Computed values

Crystal; Case; Functional; Remark; Molecular ΔE_ads (negative for binding) [eV]
(-111) facet of monoclinic HfO2 bearing 2.3 terminal and 2.3 bridging hydroxyl (OH) groups per square nanometer; MoOCl4 adsorbed, 1.31 nm² surface unit cell; ωB97M-V//r²SCAN+rVV10; "not checked against measurements; includes a surface proton's move; the adsorbed molecule has a nearly broken bond"; -2.73